Calculated properties

When cleavage of Rh(PF3)4* into Rh(PF3)3* and PF3* on MnP-type RhSi(011) terminated by Si (axis convention b < a < c) is calculated with r²SCAN+rVV10//rev-vdW-DF2 (remark: the same calculation in rev-vdW-DF2 missed its lab check; no saddle, as the path falls straight to the products), the barrier along the proposed path, relative to the adsorbed reactant is 0.05 eV. We ran B2GP-PLYP-D3(BJ)//ωB97X-D3(BJ) on the gas-phase dissociative ionization e⁻ + CH3CHFCH3 → CH3CFCH3 + H⁺ + 2 e⁻ (parent molecule: 2-fluoropropane) (remark: this method's mean absolute error is over its lab check's limit) and found that its reaction threshold energy from thermochemistry at 0 K is 17.62 eV.